First-principles data

GeSe₆Sn₂ (P3̄1m, No. 162)
functional: PBEsol+D3
calculated band gap: 0.30 eV